When Sr2CeO4 (Pbam) is calculated with sX-LDA, the theoretical Eg^dir is 4.805 eV.

When the (001) surface of FrGaS2 (C2/c) (5.4 Å film) is calculated with HSE06, the theoretical Eg^dir is 3.791 eV.